DFT results

According to DFT-HSE06, O vacancy with added H near the amorphous HfO₂/amorphous Al₂O₃ interface (a-Al₂O₃ side of interface 1, d = 0.1 Å) (remark: one site in one model; a metastable level; the passivant doesn't stay bonded at the defect; a nearby site is lower; a lower state of another sort isn't counted; includes a wider rearrangement of the stack; this method missed its lab check) has a transition level above valence band of amorphous HfO2 (+2/+1) of 2.00 eV.
According to DFT-HSE06, Ge_Hf defect near the interface between amorphous HfO₂ and the amorphous SiO₂ beneath it (a-HfO₂ side, 0.1 Å from interface 2, site with 7 O nearest neighbors) (remark: one site in one model; includes a wider rearrangement of the stack; not converged with the cell's size; this method missed its lab check) has a transition level above valence band of amorphous HfO2 (0/-2) of 3.10 eV, a transition level below conduction band of amorphous HfO2 (0/-2) of 2.46 eV, a transition level above valence band of amorphous SiO2 (0/-2) of 3.56 eV and a transition level below conduction band of amorphous SiO2 (0/-2) of 3.91 eV.